Calculated properties

HISS run on Co₂PdCu₃Sn₂ in Fmmm (remark: doubtful: it includes the strain energy of another functional's geometry) finished: enthalpy of mixing ΔH_mix from the Pmmm end members Co₃Cu₃Sn₂ and Pd₃Cu₃Sn₂ = -19.23 meV/atom